Compound, Symmetry, Case, Functional, Remark, Result
β-Ga2O3, -, "Mg_Ga–C_O pair, charge +2, spin 1/2, on the O site with 3 Ga at a mean 1.91 Å and the Ga site with 6 O at a mean 2.00 Å, about C1 symmetry, nucleus: O with 1 C at 1.40 Å and 2 Ga at 1.95 to 2.05 Å, 1.4 Å from the atom with the most spin", hybrid DFT (HSE06), -, site-projected net spin of p character (PAW sphere) 0.065 electrons
single Si atom on a freestanding 1H-WS2 monolayer with one S vacancy in the top surface, -, binding site reached on arrival from beneath, r²SCAN+rVV10, -, M_tot (spin) 0.00 μB
rock-salt MgO, -, "Pd_Mg center, net magnetization 2 μB (q = 0), 1 μB (q = -1)", HSE06 + one-dimensional multiphonon theory, "from an extrapolated curve; depends on where the coupling is taken; such values missed their lab check badly, and real capture can be far faster", "direct multiphonon electron capture cross-section at room temperature, charge state 0 2.8e-16 cm²; direct multiphonon electron capture cross-section at 150 K, charge state 0 2.8e-16 cm²; direct multiphonon electron capture cross-section at 450 K, charge state 0 3.6e-16 cm²; electron trapping coefficient at room temperature via direct multiphonon emission, trap charge state 0 prior to capture 5.5e-09 cm³/s; activation energy of the electron capture cross-section near 300 K, charge state 0 0.01 eV"
bare hexagonal La2O3(0001), -, "ordered monolayer of the sulfonic acid C12H26O3S (R-SO3H → RSO3* + H*, R = dodecyl, H* on a surface anion), 3.74 molecules per nm², 2 per cell", BEEF-vdW on rev-vdW-DF2 geometries, this kind of calculation missed its lab check; such changes were mostly too negative; includes a rearrangement of the surface, WF shift vs. uncoated substrate (flat-band vacuum-level step) -1.00 eV
the gas-phase abstraction Hf(CH3O)4 + Cl → Hf(CH3O)3(HCHO) + HCl, -, -, PBE0-D3(BJ)//ωB97X-D3(BJ), the same calculation in ωB97M-V missed its lab check on transition metals' reaction enthalpies, reaction enthalpy ΔH_r (298 K) -44.9 kJ mol⁻¹
"initially bare Al(110), then modified (added Cl: 1.1 per nm²)", -, "recoil ejection of Cl from the surface, kick along the outward normal to the Cl atom, which has 1 Cl-Al bond to the surface and is outermost, 0.90 nm² cell at 0 K", r²SCAN molecular dynamics, not checked against measurements, "estimated kinetic energy remaining in the outward motion of Cl once free of the surface, given a recoil of 5.661 eV 1.15 eV"
C on O's site with added H near the interface of amorphous HfO2 on amorphous InGaZn4O7, -, 6.2 Å into the amorphous InGaZn4O7 from interface 1, TASK, one site in one model; one charge is only metastable; the glass itself may hold the carrier; includes a wider rearrangement of the stack; an unsure charge correction; the same calculation in HSE06 missed its lab check, (+7/+5) charge transition level above the VBM of amorphous InGaZn4O7 2.59 eV; (+5/+4) charge transition level above the VBM of amorphous InGaZn4O7 3.11 eV
cubic Y2O3, -, "Zr_Y–Si_Y pair, charge -2, on the Y site with 6 O at 2.25 to 2.33 Å and the Y site with 6 O at 2.28 Å, atom: Zr with 6 O at 1.95 to 2.26 Å, part of the defect", DFT (r2SCAN), -, ground-state Bader charge of Zr 2.59 e
Al2O3 on (0001)-oriented Al0.25Ga0.75N, -, N atom (bonded to 1 Al at 1.90 Å and 3 Ga at 1.96 to 1.97 Å; 3.5 Å from the defect's centre; 3.5 Å into the Al0.25Ga0.75N from the interface at the N face (000-1) of Al0.25Ga0.75N) at an N dangling bond (backed by three Ga) with S in place of the N (charge 0; 0.5 Å into the Al0.25Ga0.75N from the interface at the N face (000-1) of Al0.25Ga0.75N) in a stack, HSE06 ΔSCF, atoms' shifts narrowly missed their lab check; one small model of the interface; the glass has partly ordered, ΔE_B(N 1s) with respect to the mean E_B inside the Al0.25Ga0.75N without the defect 0.20 eV
adsorbed Mn monomer on the p(2×2) buckled-dimer phase of clean Si(100), -, -, r²SCAN+rVV10, "relaxed in another spin state, of nearly the same energy; probably depends on the cell's size; functionals disagree on its spin", "shortest distance to an Si atom at the transition state of the lowest-barrier hop 2.57 Å; perpendicular height at the transition state for the most favourable hop, referenced to the clean surface's highest atom 0.08 Å; abs(μ_spin) on the adatom (Hirshfeld, easiest-hop saddle) 4.51 μB"
gaseous Fe(CO)3(py), -, name: tricarbonyl(pyridine)iron, G0W0@ωB97X-D3(BJ)//ωB97X-D3(BJ), not checked against measurements, "IE of occupied level 1, numbered from the top with degenerate levels merged 6.5 eV; IE of occupied level 2, numbered from the top with degenerate levels merged 6.8 eV; IE of occupied level 3, numbered from the top with degenerate levels merged 7.2 eV; IE of occupied level 4, numbered from the top with degenerate levels merged 7.7 eV; IE of occupied level 5, numbered from the top with degenerate levels merged 8.2 eV; IE of occupied level 6, numbered from the top with degenerate levels merged 10.6 eV"
a shorted capacitor of tetragonal (P4mm) BaTiO3 (001) between Pt(001) electrodes, -, "17 cation planes thick, ending in BaO, fcc Pt strained to fit the film, abrupt single-domain model, with Sr in place of all the outermost cations at its top interface, polarized away from the top interface, planes counted from the interface that the polarization points away from", r²SCAN+rVV10, not checked against measurements, mean Bader charge per cation in cation plane 7 1.56 e; mean Bader charge per cation in cation plane 8 2.28 e; mean Bader charge per cation in cation plane 9 1.56 e; mean Bader charge per cation in cation plane 10 2.28 e; mean Bader charge per cation in cation plane 11 1.56 e; mean Bader charge per cation in cation plane 12 2.28 e
amorphous oxide with a metal composition of In:Ga:Zn = 2:1:3, -, "Zn atom (bonded to 4 O; 3.26 Å from the defect) at interstitial H (charge +1; as a hydroxyl; nearest metals Zn at 2.4 Å, Ga at 2.4 Å, In at 2.4 Å, Zn at 2.6 Å and In at 2.7 Å)", LAK on r²SCAN geometries, such values missed their lab check; a learned potential made the glass; includes a lasting rearrangement of the glass, ⁶⁷Zn C_Q 9.7 MHz
the reaction SiI3N(C(CH3)(NCH(CH3)2))(CH(CH3)2)* → iPr-amd* + SiI3* on Co/Si-terminated CoSi2(110), -, "iPr-amd: N,N'-diisopropylacetamidinate", harmonic transition-state theory on r²SCAN+rVV10//rev-vdW-DF2, "the same calculation in rev-vdW-DF2 missed its lab check on barriers; a lower, chelated state may have been missed", log₁₀ of the forward rate constant k_f (s⁻¹) at 200 °C -0.5; log₁₀ of the forward rate constant k_f (s⁻¹) at 300 °C 1.8; log₁₀ of the forward rate constant k_f (s⁻¹) at 400 °C 3.4
Cl on O's site in amorphous In-Ga-Zn oxide (In:Ga:Zn = 3:1:1), -, "at an O site originally bonded to In at 2.06 Å, In at 2.06 Å, In at 2.17 Å", DD-PBE0, a learned potential made the glass; not checked against measurements; one site in one model, "reaction energy for filling the oxygen vacancy with ½Cl2 (charge state 0 → +1, Fermi level at the CBM, negative if favorable) -1.46 eV"
4H-SiC, P63mc, "Ir on Si's site, 4H polytype, charge -1, spin 1, on the hexagonal site of Si, about Cs symmetry, nucleus: C with 4 Si at 1.88 to 1.90 Å, 4.75 Å from the atom with the most spin", PBEsol on HSE06 geometries, the ground state is unsure, carbon-13 contact hyperfine coupling 10.9 MHz; b(¹³C) (where A∥ = a + 2b) 1.08 MHz; atomic spin population (Voronoi partitioning) 0.024 electrons